Calculated properties

SnPb3F12 [P4/mmm]
functional: vdW-DF
remark: doubtful: it includes the strain energy of another functional's geometry
energy of mixing from SnF3 and PbF3 in the Fm-3m structure: -100.5 meV/atom